RbBa2Si2Cl in Cmmm by PBEsol -> magnetization M 0.00 Bohr magnetons per atom
PbBiTeI₃ in P3m1, No. 156 by vdW-DF3-opt2 -> formation energy per atom -0.48 eV per atom